Task: estimate the DFT-r2SCAN result for Ni substituting for Ag in B11 TiAg (25% Ni-doped).
Answer: density of states within about 0.4 eV of the Fermi energy 0.583 states/eV per atom

Q: What does PET-OMat-S (machine-learned potential) give for a neutral missing Ba atom (next to 7 Zn) in Ba4AgZn3 (space group Pmm2, no. 25) (32-atom supercell, referenced to the pure elements)?
A: The ΔEf is 1.14 eV.